Simulation summary

tetragonal Ta₂NbIr (P4₂/mmc, tetragonal) was studied in r²SCAN, where its lattice parameter a equals 5.160 Å and its c-axis lattice parameter equals 5.109 Å.

Within HSE06, the Sn_Zn defect in ilmenite-type ZnGeO₃ (R3̄, rhombohedral) (1 out of 8) is found to have a lattice parameter a of 5.000 Å, a c-axis lattice parameter of 14.31 Å, a mean dopant-site bond length (CN = 3) of 2.198 Å and a relative change in mean atomic volume of 4.505 %.

Within r²SCAN, Ga substituting for Si in YRh4Si2 (P42/mnm) (1 in 8) is found to have a lattice parameter a of 7.597 Å, a c-axis lattice parameter of 3.754 Å, a mean dopant-site bond length (CN = 6) of 2.499 Å and a relative change in mean atomic volume of 0.639 %.

The Pd_Pt defect (6-fold site) in cubic PuPt₅ (F4̄3m, cubic) (1 out of 20) was studied in PBEsol (remark: not the ground state), where its lattice parameter a equals 7.412 Å, its mean dopant-site bond length (CN = 6) equals 2.620 Å and its relative change in mean atomic volume equals -0.161 %.

trigonal Ti₂Mo₂SSe₇ (P3m1, trigonal) was studied in r²SCAN+D3(BJ), where its lattice parameter a equals 3.366 Å and its c-axis lattice parameter equals 25.49 Å.

Within r²SCAN, monoclinic ordered Ta₀.₂₅Nb₀.₇₅P (Cm, monoclinic) is found to have a lattice parameter a of 11.91 Å, a lattice parameter b of 3.336 Å and a c-axis lattice parameter of 13.34 Å.

Within r²SCAN, monoclinic TaMo₄Si₃ (C2/c, monoclinic) is found to have a lattice parameter a of 10.88 Å, a lattice parameter b of 9.669 Å and a c-axis lattice parameter of 4.981 Å.

Within r²SCAN, cubic YZrZn₂ (Fm3̄m, cubic) is found to have a lattice parameter a of 6.880 Å, a ρ of 6.342 g/cc, a mean distance to the closest neighbouring atom of 2.979 Å and a minimum interatomic distance of 2.979 Å.